compound & symmetry & functional & remark & mixing energy relative to ZnZr₂ and AgZr₂ in the I4/mmm structure [meV/atom] \\
\hline
ZnAgZr4 & Cmmm & PBE+D2 & doubtful: it includes the strain energy of another functional's geometry & 20.52 \\